Simulation summary

(111) ReRb2Br6 surface [Fm-3m, #225], 12.1 Å slab by HSE06 hybrid DFT (remark: not the ground state) -> calculated band gap 2.84 eV
Mg2GeO4 [Cmc21] by HSE06 hybrid DFT -> calculated band gap 5.34 eV; vs experimental value: Mg2GeO4 (spinel, Fd-3m): optical gap 5.1 eV (film, spectroscopic ellipsometry)